Computed values

Within r²SCAN with spin–orbit coupling, Y2MgCo2 (Cmmm) is found to have an orbital moment μ$_L$ of Co for spins parallel to the a axis of 0.062 Bohr magnetons and a μ$_{orb}$ of Co (spins ∥ c) of 0.059 Bohr magnetons.
monoclinic Br4 Cl2 Rb2 U1 (C2/m, monoclinic) was studied in HSE06, where its computed minimum direct band gap equals 3.00 eV.